{"formula": "a-Si₃N₄ with F and NH after structural rearrangement", "case": "one impact of a neutral 25 eV Ar atom, incident along the normal, aimed at a point 0.1 Å from the highest Si atom, on a line that passes 0.69 Å from F 0.6 Å above the top and 0.10 Å from Si 0.8 Å below the top, slab at 0 K, depths below the host's highest atom, negative above it", "xc": "r2SCAN molecular dynamics", "remark": "one trajectory, not a mean; a learned potential made the glass", "kinetic energy (KE) of the bombarding particle after 64.7 fs [eV]": 1.47, "kinetic energy (KE) of the bombarding particle after 102.2 fs [eV]": 2.70, "kinetic energy (KE) of the bombarding particle after 118.7 fs [eV]": 2.79, "kinetic energy (KE) of the bombarding particle after 135.2 fs [eV]": 2.84, "kinetic energy (KE) of the bombarding particle after 167.8 fs [eV]": 2.86}